Relaxed structures from a DFT study of HCOO adsorbed on Ru(10-15) precovered with 1.8 acac per nm²

They can include metastable forms and reference structures, such as a clean host or a free molecule. Learned potentials proposed many of the starting structures, and made any amorphous part.

A slab (C16H22O8Ru100), relaxed in rev-vdW-DF2 with the first 50 atoms held:
146
Lattice="14.2115 0 0 -6.4626 11.9131 0 0 0 25" pbc="T T F"
Ru 7.378 0.919 6
Ru 6.086 3.301 6
Ru 4.793 5.684 6
Ru 3.501 8.067 6
Ru 2.208 10.449 6
Ru 0.273 0.148 6.134
Ru -1.02 2.53 6.134
Ru -2.312 4.913 6.134
Ru -3.605 7.296 6.134
Ru -4.897 9.678 6.134
Ru 4.793 1.058 6.803
Ru 3.501 3.441 6.803
Ru 2.208 5.824 6.803
Ru 0.916 8.206 6.803
Ru -0.377 10.589 6.803
Ru 11.899 0.287 6.937
Ru 10.607 2.67 6.937
Ru 9.314 5.053 6.937
Ru 8.022 7.435 6.937
Ru 6.729 9.818 6.937
Ru 2.208 1.198 7.607
Ru 0.916 3.581 7.607
Ru -0.377 5.963 7.607
Ru -1.669 8.346 7.607
Ru -2.962 10.729 7.607
Ru 9.314 0.427 7.741
Ru 8.022 2.81 7.741
Ru 6.729 5.192 7.741
Ru 5.437 7.575 7.741
Ru 4.144 9.957 7.741
Ru -0.377 1.338 8.411
Ru -1.669 3.72 8.411
Ru -2.962 6.103 8.411
Ru -4.254 8.485 8.411
Ru -5.547 10.868 8.411
Ru 6.729 0.567 8.544
Ru 5.437 2.949 8.544
Ru 4.144 5.332 8.544
Ru 2.852 7.714 8.544
Ru 1.559 10.097 8.544
Ru 11.25 1.477 9.214
Ru 9.957 3.86 9.214
Ru 8.665 6.242 9.214
Ru 7.372 8.625 9.214
Ru 6.08 11.008 9.214
Ru 4.144 0.706 9.348
Ru 2.852 3.089 9.348
Ru 1.559 5.471 9.348
Ru 0.267 7.854 9.348
Ru -1.026 10.237 9.348
Ru 8.667 1.617 10.011
Ru 7.378 4.005 10.021
Ru 6.096 6.389 10.023
Ru 4.788 8.767 10.025
Ru 3.502 11.156 10.027
Ru 1.566 0.846 10.117
Ru 0.278 3.241 10.128
Ru -1.009 5.623 10.134
Ru -2.301 8.004 10.129
Ru -3.594 10.384 10.118
Ru 6.078 1.752 10.78
Ru 4.777 4.143 10.775
Ru 3.491 6.522 10.769
Ru 2.21 8.908 10.774
Ru 0.916 11.297 10.779
Ru 11.885 3.361 10.948
Ru 10.598 5.751 10.945
Ru 8.012 10.506 10.946
Ru 13.172 0.974 10.956
Ru 9.295 8.137 10.956
Ru 3.477 1.861 11.609
Ru 2.191 4.281 11.633
Ru 10.59 1.112 11.738
Ru 9.27 3.481 11.729
Ru 7.997 5.878 11.726
Ru 0.92 6.659 11.66
Ru 6.695 8.258 11.724
Ru -0.39 9.038 11.655
Ru 5.411 10.642 11.715
Ru -1.674 11.437 11.666
Ru 0.897 1.973 12.309
Ru -1.722 6.83 12.329
Ru -2.982 9.183 12.328
Ru -4.281 11.544 12.325
Ru -0.409 4.373 12.366
Ru 7.936 1.242 12.482
Ru 6.648 3.617 12.471
Ru 5.406 6.02 12.458
Ru 4.064 8.359 12.485
Ru 2.797 10.77 12.468
Ru 12.617 2.223 13.15
Ru 11.26 4.614 13.148
Ru 10.006 6.987 13.116
Ru 7.423 11.709 13.106
Ru 8.733 9.355 13.151
Ru 5.491 1.466 13.325
Ru 4.139 3.807 13.264
Ru 2.885 6.175 13.313
Ru 1.575 8.579 13.273
Ru 0.288 10.939 13.275
O -0.631 3.722 14.437
O 7.56 10.345 14.749
O 9.026 7.942 14.803
O 11.565 1.736 14.869
C -1.615 4.578 14.886
H -0.319 6.31 14.881
H 2.631 0.031 15.036
H 4.816 10.307 14.973
H 8.885 1.987 15.051
O 4.766 1.52 15.238
C 3.103 3.286 15.2
H 2.016 3.424 15.198
O 3.098 5.669 15.198
C 10.865 2.728 15.315
C 11.31 4.08 15.328
C 3.868 4.534 15.254
O 1.499 8.772 15.347
O 0.457 10.789 15.347
C 3.541 1.946 15.365
C -1.057 5.821 15.537
H 8.296 5.509 15.558
C 6.756 9.714 15.556
C 2.54 0.89 15.727
H 1.506 1.259 15.717
H 5.696 5.539 15.71
C 8.144 7.625 15.709
H -1.854 6.54 15.774
C 9.524 2.361 15.877
H 10.703 4.78 15.902
C 0.993 9.789 15.91
C 5.465 10.388 15.871
H 5.737 3.777 16.042
H 5.612 11.466 16.039
C 5.117 4.683 16.083
C 7.067 8.443 16.068
C 8.342 6.285 16.343
H 9.018 3.204 16.362
H -0.535 5.538 16.469
H 9.639 1.529 16.588
H 2.786 0.512 16.734
H 4.948 9.922 16.719
H 9.348 6.244 16.792
H 6.37 8.033 16.799
H 1.02 9.803 17.017
H 4.835 4.879 17.134
H 7.596 6.073 17.116

A slab (C16H22O8Ru100), relaxed in rev-vdW-DF2 with the first 50 atoms held:
146
Lattice="14.2115 0 0 -6.4626 11.9131 0 0 0 25" pbc="T T F"
Ru 7.378 0.919 6
Ru 6.086 3.301 6
Ru 4.793 5.684 6
Ru 3.501 8.067 6
Ru 2.208 10.449 6
Ru 0.273 0.148 6.134
Ru -1.02 2.53 6.134
Ru -2.312 4.913 6.134
Ru -3.605 7.296 6.134
Ru -4.897 9.678 6.134
Ru 4.793 1.058 6.803
Ru 3.501 3.441 6.803
Ru 2.208 5.824 6.803
Ru 0.916 8.206 6.803
Ru -0.377 10.589 6.803
Ru 11.899 0.287 6.937
Ru 10.607 2.67 6.937
Ru 9.314 5.053 6.937
Ru 8.022 7.435 6.937
Ru 6.729 9.818 6.937
Ru 2.208 1.198 7.607
Ru 0.916 3.581 7.607
Ru -0.377 5.963 7.607
Ru -1.669 8.346 7.607
Ru -2.962 10.729 7.607
Ru 9.314 0.427 7.741
Ru 8.022 2.81 7.741
Ru 6.729 5.192 7.741
Ru 5.437 7.575 7.741
Ru 4.144 9.957 7.741
Ru -0.377 1.338 8.411
Ru -1.669 3.72 8.411
Ru -2.962 6.103 8.411
Ru -4.254 8.485 8.411
Ru -5.547 10.868 8.411
Ru 6.729 0.567 8.544
Ru 5.437 2.949 8.544
Ru 4.144 5.332 8.544
Ru 2.852 7.714 8.544
Ru 1.559 10.097 8.544
Ru 11.25 1.477 9.214
Ru 9.957 3.86 9.214
Ru 8.665 6.242 9.214
Ru 7.372 8.625 9.214
Ru 6.08 11.008 9.214
Ru 4.144 0.706 9.348
Ru 2.852 3.089 9.348
Ru 1.559 5.471 9.348
Ru 0.267 7.854 9.348
Ru -1.026 10.237 9.348
Ru 8.666 1.618 10.009
Ru 7.379 4.009 10.022
Ru 6.097 6.389 10.018
Ru 4.788 8.769 10.017
Ru 3.497 11.155 10.023
Ru 1.565 0.851 10.126
Ru 0.281 3.237 10.133
Ru -1.009 5.622 10.136
Ru -2.297 8 10.132
Ru -3.597 10.383 10.123
Ru 6.078 1.754 10.774
Ru 4.779 4.143 10.78
Ru 3.491 6.522 10.773
Ru 2.21 8.909 10.773
Ru 0.916 11.298 10.777
Ru 11.885 3.36 10.942
Ru 10.595 5.749 10.945
Ru 9.311 8.134 10.941
Ru 8.007 10.521 10.938
Ru 13.163 0.972 10.96
Ru 3.48 1.863 11.611
Ru 2.185 4.279 11.637
Ru 10.587 1.109 11.735
Ru 9.265 3.488 11.729
Ru 8.007 5.891 11.729
Ru 0.918 6.659 11.658
Ru 6.697 8.266 11.719
Ru -0.387 9.041 11.654
Ru 5.41 10.646 11.707
Ru -1.668 11.442 11.664
Ru 0.88 1.972 12.321
Ru -1.72 6.817 12.329
Ru -2.938 9.174 12.318
Ru -4.283 11.57 12.322
Ru -0.408 4.37 12.369
Ru 5.419 6.02 12.447
Ru 7.931 1.238 12.479
Ru 6.663 3.62 12.466
Ru 4.068 8.381 12.474
Ru 2.79 10.771 12.468
Ru 12.589 2.24 13.142
Ru 11.27 4.607 13.134
Ru 9.995 6.995 13.146
Ru 8.733 9.383 13.124
Ru 7.428 11.66 13.145
Ru 5.497 1.465 13.329
Ru 4.128 3.822 13.266
Ru 2.905 6.183 13.292
Ru 1.574 8.576 13.274
Ru 0.289 10.942 13.28
O -0.669 3.669 14.452
H 2.764 0.334 14.821
O 11.441 1.749 14.787
H 5.762 8.585 14.76
C -1.64 4.537 14.91
O 7.05 10.942 14.949
H -0.341 6.27 14.962
C 7.592 9.695 15.01
H 8.809 1.933 15.06
O 3.392 5.884 15.183
O 9.697 7.319 15.163
H -2.101 8.41 15.159
O 4.941 1.704 15.27
C 10.772 2.743 15.265
C 3.31 3.523 15.331
C 11.252 4.083 15.302
C 4.118 4.726 15.258
C -4.255 8.603 15.307
O 1.439 8.738 15.342
C -5.199 9.671 15.291
O 0.385 10.748 15.35
C 3.709 2.167 15.355
H 2.229 3.69 15.382
H 6.077 5.607 15.444
H 7.152 7.62 15.367
C 6.652 8.596 15.411
H -4.773 10.645 15.534
C 2.662 1.12 15.593
H 1.637 1.514 15.571
C -1.053 5.734 15.609
H -2.641 10.041 15.641
C -2.85 8.967 15.738
C 9.434 2.401 15.846
H 10.648 4.806 15.856
C 5.454 4.852 15.945
H -1.844 6.416 15.938
C 0.918 9.744 15.912
H 5.986 3.891 15.951
H 8.912 3.278 16.248
H 6.312 8.782 16.446
H -0.496 5.384 16.497
H 2.856 0.654 16.574
H 9.566 1.644 16.634
H -2.739 8.684 16.8
H 5.289 5.179 16.988
H 0.925 9.742 17.018

A slab (C16H22O8Ru100), relaxed in rev-vdW-DF2 with the first 50 atoms held:
146
Lattice="14.2115 0 0 -6.4626 11.9131 0 0 0 25" pbc="T T F"
Ru 7.378 0.919 6
Ru 6.086 3.301 6
Ru 4.793 5.684 6
Ru 3.501 8.067 6
Ru 2.208 10.449 6
Ru 0.273 0.148 6.134
Ru -1.02 2.53 6.134
Ru -2.312 4.913 6.134
Ru -3.605 7.296 6.134
Ru -4.897 9.678 6.134
Ru 4.793 1.058 6.803
Ru 3.501 3.441 6.803
Ru 2.208 5.824 6.803
Ru 0.916 8.206 6.803
Ru -0.377 10.589 6.803
Ru 11.899 0.287 6.937
Ru 10.607 2.67 6.937
Ru 9.314 5.053 6.937
Ru 8.022 7.435 6.937
Ru 6.729 9.818 6.937
Ru 2.208 1.198 7.607
Ru 0.916 3.581 7.607
Ru -0.377 5.963 7.607
Ru -1.669 8.346 7.607
Ru -2.962 10.729 7.607
Ru 9.314 0.427 7.741
Ru 8.022 2.81 7.741
Ru 6.729 5.192 7.741
Ru 5.437 7.575 7.741
Ru 4.144 9.957 7.741
Ru -0.377 1.338 8.411
Ru -1.669 3.72 8.411
Ru -2.962 6.103 8.411
Ru -4.254 8.485 8.411
Ru -5.547 10.868 8.411
Ru 6.729 0.567 8.544
Ru 5.437 2.949 8.544
Ru 4.144 5.332 8.544
Ru 2.852 7.714 8.544
Ru 1.559 10.097 8.544
Ru 11.25 1.477 9.214
Ru 9.957 3.86 9.214
Ru 8.665 6.242 9.214
Ru 7.372 8.625 9.214
Ru 6.08 11.008 9.214
Ru 4.144 0.706 9.348
Ru 2.852 3.089 9.348
Ru 1.559 5.471 9.348
Ru 0.267 7.854 9.348
Ru -1.026 10.237 9.348
Ru 8.683 1.629 10.025
Ru 7.378 3.997 10.012
Ru 6.085 6.382 10.02
Ru 4.793 8.764 10.024
Ru 3.497 11.145 10.024
Ru 1.565 0.85 10.11
Ru 0.283 3.237 10.127
Ru -1.009 5.622 10.13
Ru -2.301 8.006 10.132
Ru -3.597 10.383 10.125
Ru 6.08 1.749 10.775
Ru 4.783 4.139 10.78
Ru 3.503 6.522 10.777
Ru 2.207 8.91 10.775
Ru 0.909 11.287 10.767
Ru 13.183 0.974 10.95
Ru 10.594 5.744 10.947
Ru 9.303 8.136 10.945
Ru 11.882 3.358 10.965
Ru 8 10.516 10.955
Ru 3.456 1.896 11.618
Ru -1.685 11.414 11.641
Ru 10.58 1.102 11.722
Ru 9.302 3.493 11.741
Ru 2.215 4.272 11.657
Ru 7.978 5.867 11.729
Ru 0.907 6.661 11.652
Ru 6.703 8.257 11.72
Ru -0.374 9.051 11.659
Ru 5.411 10.637 11.713
Ru 0.887 2.018 12.326
Ru -0.389 4.361 12.325
Ru -3.019 9.215 12.326
Ru -4.287 11.558 12.316
Ru -1.695 6.759 12.363
Ru 7.994 1.249 12.457
Ru 6.658 3.605 12.472
Ru 5.361 5.977 12.482
Ru 4.083 8.383 12.471
Ru 2.757 10.761 12.486
Ru 12.605 2.179 13.113
Ru 9.971 7.006 13.143
Ru 8.704 9.365 13.121
Ru 7.432 11.739 13.147
Ru 11.323 4.621 13.155
Ru 5.456 1.404 13.271
Ru 4.224 3.804 13.325
Ru 2.86 6.189 13.275
Ru 1.589 8.556 13.277
Ru 0.283 10.965 13.312
O -1.916 6.136 14.431
O 12.715 0.795 14.754
H -1.579 8.741 14.833
O 7.586 10.227 14.769
H 9.982 0.994 14.898
O 10.253 4.186 14.878
C -2.881 7.009 14.88
H 1.441 2.21 15.039
H 7.597 4.437 15.046
H 6.564 7.793 15.015
C 4.418 0.815 15.181
O 3.861 3.174 15.24
O -0.06 11.403 15.196
H -2.534 11.749 15.161
C 5.881 0.757 15.264
C 9.568 5.198 15.305
O 2.745 6.364 15.345
C 10.042 6.538 15.332
O 1.64 8.347 15.346
C 3.542 1.918 15.364
C 11.833 0.165 15.48
C -2.307 8.258 15.503
C 6.566 9.864 15.499
H 1.846 0.6 15.732
C 2.11 1.666 15.733
H -3.1 8.979 15.75
C 10.597 0.921 15.822
H 7.693 1.79 15.79
C 8.215 4.869 15.856
C 2.175 7.345 15.909
H 9.441 7.255 15.895
C 6.541 8.431 15.92
C 5.534 10.737 15.865
C 6.658 1.697 16.148
H 10.835 1.957 16.108
H 6.191 2.69 16.171
H 7.698 5.743 16.27
H -1.771 7.985 16.43
H 5.652 8.184 16.514
H 7.446 8.201 16.507
H 4.739 10.315 16.479
H 10.003 0.424 16.598
H 8.319 4.095 16.631
H 1.932 2.088 16.736
H 2.141 7.325 17.015
H 6.678 1.286 17.175

A slab (C16H22O8Ru100), relaxed in rev-vdW-DF2 with the first 50 atoms held:
146
Lattice="14.2115 0 0 -6.4626 11.9131 0 0 0 25" pbc="T T F"
Ru 7.378 0.919 6
Ru 6.086 3.301 6
Ru 4.793 5.684 6
Ru 3.501 8.067 6
Ru 2.208 10.449 6
Ru 0.273 0.148 6.134
Ru -1.02 2.53 6.134
Ru -2.312 4.913 6.134
Ru -3.605 7.296 6.134
Ru -4.897 9.678 6.134
Ru 4.793 1.058 6.803
Ru 3.501 3.441 6.803
Ru 2.208 5.824 6.803
Ru 0.916 8.206 6.803
Ru -0.377 10.589 6.803
Ru 11.899 0.287 6.937
Ru 10.607 2.67 6.937
Ru 9.314 5.053 6.937
Ru 8.022 7.435 6.937
Ru 6.729 9.818 6.937
Ru 2.208 1.198 7.607
Ru 0.916 3.581 7.607
Ru -0.377 5.963 7.607
Ru -1.669 8.346 7.607
Ru -2.962 10.729 7.607
Ru 9.314 0.427 7.741
Ru 8.022 2.81 7.741
Ru 6.729 5.192 7.741
Ru 5.437 7.575 7.741
Ru 4.144 9.957 7.741
Ru -0.377 1.338 8.411
Ru -1.669 3.72 8.411
Ru -2.962 6.103 8.411
Ru -4.254 8.485 8.411
Ru -5.547 10.868 8.411
Ru 6.729 0.567 8.544
Ru 5.437 2.949 8.544
Ru 4.144 5.332 8.544
Ru 2.852 7.714 8.544
Ru 1.559 10.097 8.544
Ru 11.25 1.477 9.214
Ru 9.957 3.86 9.214
Ru 8.665 6.242 9.214
Ru 7.372 8.625 9.214
Ru 6.08 11.008 9.214
Ru 4.144 0.706 9.348
Ru 2.852 3.089 9.348
Ru 1.559 5.471 9.348
Ru 0.267 7.854 9.348
Ru -1.026 10.237 9.348
Ru 8.675 1.628 10.017
Ru 7.38 4.002 10.022
Ru 6.082 6.384 10.01
Ru 4.797 8.767 10.029
Ru 3.498 11.141 10.021
Ru 1.563 0.849 10.122
Ru 0.28 3.235 10.13
Ru -1.007 5.618 10.132
Ru -2.296 8.003 10.134
Ru -3.591 10.379 10.127
Ru 6.075 1.749 10.774
Ru 4.783 4.142 10.779
Ru 3.506 6.525 10.778
Ru 2.208 8.911 10.775
Ru 0.909 11.288 10.767
Ru 13.185 0.968 10.92
Ru 11.879 3.37 10.929
Ru 10.602 5.743 10.947
Ru 9.298 8.133 10.947
Ru 7.995 10.504 10.971
Ru 3.45 1.904 11.615
Ru -1.682 11.418 11.634
Ru 10.561 1.1 11.716
Ru 9.301 3.504 11.72
Ru 2.21 4.273 11.662
Ru 7.977 5.869 11.731
Ru 0.902 6.655 11.657
Ru 6.707 8.273 11.739
Ru -0.377 9.055 11.66
Ru 5.422 10.649 11.715
Ru 0.875 2.021 12.325
Ru -0.402 4.41 12.326
Ru -1.664 6.782 12.321
Ru -4.301 11.585 12.309
Ru -3.018 9.189 12.362
Ru 7.991 1.249 12.455
Ru 6.656 3.604 12.47
Ru 5.365 5.978 12.48
Ru 4.086 8.384 12.469
Ru 2.756 10.766 12.485
Ru 12.506 2.157 13.099
Ru 10.017 6.929 13.129
Ru 11.335 4.577 13.151
Ru 8.758 9.343 13.157
Ru 7.409 11.787 13.153
Ru 5.449 1.4 13.268
Ru 4.224 3.809 13.325
Ru 2.862 6.19 13.277
Ru 1.585 8.553 13.276
Ru 0.285 10.972 13.315
O -3.697 9.341 14.446
H 10.461 0.11 14.73
O 7.758 8.656 14.829
H 9.658 1.911 14.864
H 1.493 2.1 14.875
C -3.495 8.05 14.891
H -1.344 8.242 14.874
O 13.665 0.116 15.138
C 12.514 0.793 15.133
C 11.441 3.149 15.142
H 6.521 6.295 15.075
C 4.427 0.811 15.184
C 12.573 2.239 15.24
O 3.887 3.176 15.231
O 11.684 4.459 15.168
O -0.036 11.424 15.197
H -2.523 11.743 15.178
C 5.887 0.771 15.269
H 9.359 3.611 15.265
O 2.793 6.392 15.345
C 9.616 7.209 15.311
C 8.232 7.548 15.294
O 1.691 8.376 15.342
H 5.133 10.8 15.337
C 3.558 1.919 15.357
C 4.836 11.853 15.423
H -0.678 2.687 15.515
C 10.018 2.756 15.465
C -2.142 7.845 15.522
C 2.122 1.678 15.687
H -1.956 6.782 15.727
H 1.867 0.621 15.813
H 7.701 1.746 15.861
H 9.897 6.305 15.855
C 7.217 6.612 15.877
C 2.249 7.388 15.909
H 6.229 2.738 16.101
C 6.646 1.724 16.155
H 7.672 5.722 16.329
H 10.938 0.131 16.448
H 9.944 2.484 16.533
H -2.101 8.408 16.472
H 1.872 2.241 16.602
H 6.614 7.15 16.625
H 2.26 7.396 17.015
H 6.584 1.368 17.2
